reaction TiCl* + H* → Ti* + HCl* on Si-terminated TiSi(210) (axes b < c < a); harmonic transition-state theory on RPBE//rev-vdW-DF2 (remark: no saddle was found on the path); lg(k_f/s⁻¹) at 200 °C, site-normalised, unit coverages: -9.3; lg(k_f/s⁻¹) at 300 °C, site-normalised, unit coverages: -5.0; lg(k_f/s⁻¹) at 400 °C, site-normalised, unit coverages: -2.0; log10 of the reverse rate constant in s⁻¹ at 300 °C, per site at unit coverages: 13.1
amorphous In-Ga-Zn-O (In:Ga:Zn = 5:1:3), Zn atom (bonded to 4 O; 3.97 Å from the defect) at an O vacancy holding two H (charge 0; as two H on metals; the missing O was bonded to 3 In and 1 Zn; nearest metals In at 2.0 Å, In at 2.5 Å, Zn at 2.5 Å, In at 2.7 Å and In at 2.8 Å); HSE06 on r2SCAN geometries (remark: such values missed their lab check; a learned potential made the glass; includes a lasting rearrangement of the glass); ⁶⁷Zn quadrupolar coupling constant C_Q: 18.8 MHz
Ga–P bond cleavage in Ga(OH)2(H2O)-PH2 (a cluster model of GaP) by HCl in aqueous solution, 3 extra explicit H2O, [preassociated etchant] = 1 M, via initial coordination of the entering group to the metal; DLPNO-CCSD(T)/CBS//B3LYP-D4 plus ωB97M-V/SMD solvation (remark: this method missed its lab check; in ωB97M-V/SMD it lies below a neighboring minimum, so is no barrier from that side; includes the metal's uptake of water; the metal may hold too few waters); TS3 free energy vs. free reactants (Ga-P bond rupture, 25 °C): -33.3 kJ mol⁻¹
amorphous In-Ga-Zn-O (In:Ga:Zn = 1:3:2), In atom (bonded to 5 O at 2.04 to 2.61 Å), defect-free, melt-quenched sample 1; r2SCAN (remark: such values missed their lab check, which had only other elements; a learned potential made the glass); ¹¹⁵In quadrupole coupling C_Q (eQV_zz/h): 265 MHz; η_Q: 0.86
the Σ9 (11 11 -1)/(-1-11)[1-10] asymmetric tilt grain boundary in fcc Al; r2SCAN (remark: not checked against measurements); work of separation W_sep to relaxed, clean crystal surfaces: 1.43 J/m2; bulk cleavage energy on the grain boundary planes: 2.05 J/m2
amorphous Ga2O3 (a-Ga2O3), O atom (neighbours Ga at 1.81 Å (which has 4 O), Ga at 1.84 Å (5 O), Ga at 1.90 Å (5 O)), undefected host, quenched structure no. 1, broadening width 1 eV, energies corrected to reproduce the experimental peak in ZnO; r2SCAN with half a core hole (remark: not checked against measurements; a learned potential made the glass); O K-edge XAS peak cross-section (1st of 2 peaks): 1.42 Mb; O K-edge XAS peak cross-section (peak 2 of 2): 0.82 Mb
aqueous cleavage of the Sb-O bond of Sb(OH)2-OSb(OH)2 (a cluster model of the native oxide of a III-V compound of Sb) by F⁻, 3 additional explicit water molecules, 1 M etchant, associative mechanism; ωB97M-V/C-PCM//B3LYP-D4 (remark: this method missed its lab check); maximum Gibbs energy rise from the reactants or any minimum to a later transition state at 25 °C: 43.7 kJ mol⁻¹; log10(k_Eyring/s⁻¹) per bond at 25 °C with 1 mol/L etchant: 5.1
clean (110) surface of NiAl, surface Al atom (bonded to 6 Ni and 4 Al, and to In of the adsorbate; 0.1 Å below the adsorbate-free surface's top heavy atom; one of 2 alike) beside reacted InMe3 (split into C2H6In (on Al and Ni) and CH3 (on Al and Ni)), coverage 1.08 × 10¹⁴ cm⁻²; r2SCAN ΔSCF on r2SCAN+rVV10 geometries (remark: its lab check passed, but had no case like this; other products may be lower); Al 2p3/2 CLS relative to the substrate component: -0.03 eV; ΔBE_initial(Al 2p3/2) vs. substrate peak: 0.22 eV; final-state component of the Al 2p3/2 CLS (referenced to the substrate line): -0.25 eV
fcc Al(111) / Si-terminated fluorite CoSi2(111) junction, layers listed bottom to top, 7:4 commensurate supercell, up to 0.3% strain, close-packed directions misaligned by 19° between successive crystals; LAK + Landauer transport (remark: the same calculation in r2SCAN missed its lab check on sharp joins of pure metals; an idealized interface); specific resistance: 1.82 fΩ m²; 1 − T̄ for electrons incident from the lower Al (T̄ = mean transmission probability): 73.8 %; average reflection probability of electrons arriving from the overlying CoSi2: 56.6 %; ballistic Landauer conductance per unit area: 0.3577 ×10¹⁵ S/m²
a-SiO2 with a surface OH coverage of 4.1 per nm², reaction Ru(acac)2(CO)2 → Ru(acac)2(CO)* + CO (Ru(acac)2(CO)2 = bis(acetylacetonato)dicarbonylruthenium) at a full inhibitor layer of acetic acid (bound by AcOH + OH* → C2H3O2* + H2O; 3.4 per nm²), less one molecule per cell,, A = 1.45 nm², P = 10 Pa; transition-state theory on HSE06-D3(BJ)//r2SCAN+rVV10 (remark: not checked against measurements; one patch of a glass that a learned potential made; the slab has a lower form; with estimated vibrations); log k (base 10, k in s⁻¹) for the surface reaction from the adsorbed state at 250 °C: -7.9
gaseous CN, name: cyano radical; B2GP-PLYP-D3(BJ)//ωB97X-D3(BJ) (remark: not checked against measurements); vertical ionisation energy (VIE): 14.24 eV; vertical electron affinity: 3.99 eV; VDE of the anion: 4.00 eV
gaseous TiCl2(OtBu)⁻, triplet, anion of: (tert-butoxo)dichlorotitanium; ωB97X-D3(BJ); central atom–ligand distance d(Ti–Cl): 2.374 Å; distance between Ti and O: 1.854 Å; ∠Cl–Ti–Cl: 113 °; bond angle ∠(Cl–Ti–O): 123 °